* BaIr3As2 (space group P6/mmm): r²SCAN E_form -0.40 eV per atom
* CsPbBr3 (space group R-3): HSEsol E_form -1.38 eV per atom
* Pb2CuFeO4 (space group C2/c): r²SCAN E_form -1.20 eV per atom
* LuYWO6 (space group P-1): r²SCAN E_form -3.23 eV per atom